Task: estimate the HSE06 ΔSCF on r²SCAN+rVV10 geometries result for a surface Hf atom (bonded to 6 O, and to N of the adsorbate; 1.5 Å below the adsorbate-free surface's top heavy atom; one of 2 alike) beside the adsorbed product of the step O-Hf(NEtMe)3* + O → O-Hf(NEtMe)2(NMeCHMe)* + OH (earlier: Hf(NEtMe)4 binds at O-H and loses NEtMe as HNEtMe) on hydroxylated monoclinic HfO2(-111), with 2.3 terminal OH and 2.3 bridging OH per nm² (coverage 0.76 per nm²) (remark: its lab check passed, but had no case like this; its calibration, in a metal, may not carry over; the product may have lower forms; less sure, as electrons probably drifted into a level that the hole pulls down; less sure for a transition metal in a compound).
Answer: Hf 4f7/2 binding energy (referenced to the vacuum level of the adsorbate-free surface, calibrated to one measured line) 21.17 eV